formula & space group & system & theory & E$_{vac}$ − E$_{VBM}$ [eV] \\
\hline
In$_{2}$PSb(11$\bar{2}$0) surface & No. 156 & 8.7 Å film & PBEsol & 4.97 \\